First-principles data

With ωB97M-V//ωB97X-D3(BJ), we obtain for gaseous W(O)Et4 (name: tetraethyloxotungsten) a W 5d share of the extra electron's orbital in the relaxed anion of 89 %, a H 1s share of the extra electron's orbital in the relaxed anion of 8 % and a root-mean-square radius of the extra electron's orbital in the relaxed anion of 1.5 Å.